Sn₂Ag₄La₃Ge₂ (No. 12)
functional: r2SCAN+SOC
remark: doubtful: it includes the strain energy of another functional's geometry
formation energy: -0.66 eV per atom

GaCoFeCr (No. 216)
functional: r2SCAN meta-GGA
remark: doubtful: it includes the strain energy of another functional's geometry
formation energy: 0.02 eV per atom